- Sb5Te4 [P-3m1, #164]: phonons alone in r²SCAN, at 300 K electron MFP at room temperature from r²SCAN 2.2 nm
- BaNa3O12Ta4 [Im-3, #204]: phonons alone in r²SCAN, at 300 K electron MFP at room temperature from r²SCAN 11.2 nm
- NZr [R-3m, #166]: phonons alone in r²SCAN, at 300 K electron MFP at room temperature from r²SCAN 4.3 nm
- Cu9SrZn4 [I4/mcm, #140]: phonons alone in r²SCAN, at 300 K electron MFP at room temperature from r²SCAN 10.9 nm
- B2GeN2Ti4 [P-6m2, #187]: phonons alone in r²SCAN, at 300 K electron MFP at room temperature from r²SCAN 5.3 nm
- Cu3Dy2NiSi4 [P-4m2, #115]: phonons alone in r²SCAN, at 300 K electron MFP at room temperature from r²SCAN 13.3 nm
- Dy6S8Tm [Fm-3m, #225]: phonons alone in r²SCAN, at 300 K electron MFP at room temperature from r²SCAN 6.4 nm
- hexagonal HfPRu: phonons alone in r²SCAN, at 300 K electron MFP at room temperature from r²SCAN 1.0 nm
- V2B3 [Cmcm]: phonons alone in r²SCAN, at 300 K electron MFP at room temperature from r²SCAN 8.6 nm
- Lu4Sc4OsIr7 [P-43m]: phonons alone in r²SCAN, at 300 K electron MFP at room temperature from r²SCAN 80.9 nm
- Be12Ir3La2Nb [P6/mmm, #191]: phonons alone in r²SCAN, at 300 K electron MFP at room temperature from r²SCAN 9.2 nm
- AlC2Hf4 [Cmcm, #63]: phonons alone in r²SCAN, at 300 K electron MFP at room temperature from r²SCAN 5.8 nm
- AuCu3KTe2 [P4/nmm, #129]: phonons alone in r²SCAN, at 300 K electron MFP at room temperature from r²SCAN 6.5 nm
- BaZn5 [P6/mmm]: phonons alone in r²SCAN, at 300 K electron MFP at room temperature from r²SCAN 5.2 nm
- LiCuAl4 [P4/mmm]: phonons alone in r²SCAN, at 300 K electron MFP at room temperature from r²SCAN 15.0 nm
- OsP3Ru2Ti3 [Amm2, #38]: phonons alone in r²SCAN, at 300 K electron MFP at room temperature from r²SCAN 0.7 nm
- Al2CaZn2 [I4/mmm, #139]: phonons alone in r²SCAN, at 300 K electron MFP at room temperature from r²SCAN 14.7 nm
- NSSc2 [R-3m, #166]: phonons alone in r²SCAN, at 300 K electron MFP at room temperature from r²SCAN 6.0 nm
- Au3K2 [Immm, #71]: phonons alone in r²SCAN, at 300 K electron MFP at room temperature from r²SCAN 16.3 nm
- Hf2Os6Sc3W [P-3m1, #164]: phonons alone in r²SCAN, at 300 K electron MFP at room temperature from r²SCAN 48.6 nm
- Be4C5Hf3 [R-3m, #166]: phonons alone in r²SCAN, at 300 K electron MFP at room temperature from r²SCAN 8.0 nm
- Li2N3Zr2 [R-3m, #166]: phonons alone in r²SCAN, at 300 K electron MFP at room temperature from r²SCAN 1.3 nm
- DyRe2 [P6_3/mmc, #194]: phonons alone in r²SCAN, at 300 K electron MFP at room temperature from r²SCAN 3.1 nm
- Ir9Si5 [P-3m1, #164]: phonons alone in r²SCAN, at 300 K electron MFP at room temperature from r²SCAN 6.8 nm